First-principles data

CrPtAs [P-62m] was studied in SevenNet-0 (machine-learned potential), where its elastic stiffness coefficient c11 equals 141.0 GPa, its elastic stiffness coefficient c12 equals 160.3 GPa, its elastic stiffness coefficient c13 equals 117.5 GPa, its elastic stiffness coefficient c33 equals 130.9 GPa and its elastic stiffness coefficient c44 equals 6.48 GPa.
CsCl-type CsF [Pm-3m] was studied in PBE, where its elastic stiffness coefficient c11 equals 84.84 GPa, its elastic stiffness coefficient c12 equals 7.20 GPa and its elastic stiffness coefficient c44 equals -2.50 GPa.
Zn2AgAuPd2 [P-6m2] was studied in SevenNet-l3i5 (machine-learned potential), where its elastic stiffness coefficient c11 equals 139.3 GPa, its elastic stiffness coefficient c12 equals 168.9 GPa, its elastic stiffness coefficient c13 equals 78.11 GPa, its elastic stiffness coefficient c33 equals 173.0 GPa and its elastic stiffness coefficient c44 equals 13.12 GPa.
Within PET-OMat-S (machine-learned potential), Fe3AlSi [Pm-3m] is found to have an elastic stiffness coefficient c11 of 298.9 GPa, an elastic stiffness coefficient c12 of -15.91 GPa and an elastic stiffness coefficient c44 of -0.83 GPa.
Cu3Ru5 [Im-3m] was studied in SevenNet-l3i5 (machine-learned potential), where its elastic stiffness coefficient c11 equals 224.1 GPa, its elastic stiffness coefficient c12 equals 237.3 GPa and its elastic stiffness coefficient c44 equals 125.2 GPa.
bismuth oxysulfide (Bi2O2S) [I4/mmm] was studied in PBE (remark: doubtful: the cell is unstable against strain in DFT), where its elastic stiffness coefficient c11 equals 158.1 GPa, its elastic stiffness coefficient c12 equals 70.65 GPa, its elastic stiffness coefficient c13 equals 39.34 GPa, its elastic stiffness coefficient c33 equals 132.1 GPa and its elastic stiffness coefficient c44 equals -7.79 GPa.
Within PET-OMat-S (machine-learned potential), AgCu2Bi [F-43m] (remark: doubtful: the cell is unstable against strain in DFT) is found to have an elastic stiffness coefficient c11 of 60.40 GPa, an elastic stiffness coefficient c12 of 89.07 GPa and an elastic stiffness coefficient c44 of -55.16 GPa.
Within r²SCAN+rVV10, bcc nickel (remark: doubtful: the cell is unstable against strain in DFT) is found to have an elastic stiffness coefficient c11 of 157.1 GPa, an elastic stiffness coefficient c12 of 257.7 GPa and an elastic stiffness coefficient c44 of 183.3 GPa.
VCl [Fm-3m] was studied in PET-OMat-S (machine-learned potential) (remark: not the ground state), where its elastic stiffness coefficient c11 equals 93.50 GPa, its elastic stiffness coefficient c12 equals 39.70 GPa and its elastic stiffness coefficient c44 equals -4.81 GPa.
Within PET-OMat-S (machine-learned potential), Sn2Co3Pd3 [R-3m] is found to have an elastic stiffness coefficient c11 of 184.6 GPa, an elastic stiffness coefficient c12 of 166.5 GPa, an elastic stiffness coefficient c13 of 99.61 GPa, an elastic stiffness coefficient c33 of 208.2 GPa and an elastic stiffness coefficient c44 of -2.95 GPa.
Within r2SCAN, lithia (Li2O) [Pn-3m] (remark: doubtful: the cell is unstable against strain in DFT) is found to have an elastic stiffness coefficient c11 of 47.97 GPa, an elastic stiffness coefficient c12 of 57.35 GPa and an elastic stiffness coefficient c44 of 34.95 GPa.
Within rev-vdW-DF2, GaN [P63/mmc] is found to have an elastic stiffness coefficient c11 of 335.4 GPa, an elastic stiffness coefficient c12 of 213.4 GPa, an elastic stiffness coefficient c13 of 0.29 GPa, an elastic stiffness coefficient c33 of 18.24 GPa and an elastic stiffness coefficient c44 of -2.40 GPa.